DFT results

Ti-Nb compound TiNb in #25
functional: AM05
calculated band gap: 0.0 eV

ordered Mg$_{0.8}$Hg$_{0.2}$O in #12
functional: GGA-PBEsol
calculated band gap: 1.4 eV

ZnCrF6 in R-3
functional: r²SCAN
remark: doubtful
calculated band gap: 0.7 eV

UAsTe in #129, under biaxial strain of +1.5% in the (001) plane
functional: HISS
calculated band gap: 0.0 eV
experiment: unstrained UAsTe (UGeTe type, I4/mmm): band gap 0 eV (metallic, no gap)

Pb$_3$CdSe$_2$Te$_2$ in #166, under biaxial strain of -1.5% in the (11$\bar{2}$0) plane
functional: HSE
calculated band gap: 1.0 eV

Y6Sc2CN in P4/mmm, on the lattice of Y6Ga2CN
functional: r²SCAN
calculated band gap: 0.0 eV

ordered Hf$_{1.5}$Zr$_{2.5}$Zn in #38
functional: r²SCAN
calculated band gap: 0.0 eV

Ta-Co compound TaCo in #71
functional: HISS
calculated band gap: 0.0 eV

C$_2$I$_4$O$_2$Pt$_2$ in #15
functional: HSE06+D3
calculated band gap: 2.7 eV

barium strontium cadmium telluride (BaSr$_2$CdTe$_4$) in #10
functional: HSE
calculated band gap: 1.5 eV

magnesium zinc mercury telluride (MgZnHg$_2$Te$_4$) in #121, under biaxial strain of +1% in the (001) plane
functional: TPSSh
calculated band gap: 1.0 eV

ordered Fe$_3$Ga$_{0.5}$In$_{0.5}$ in #123, cell parameters taken from Fe$_6$GaAl
functional: GGA-PBEsol
calculated band gap: 0.0 eV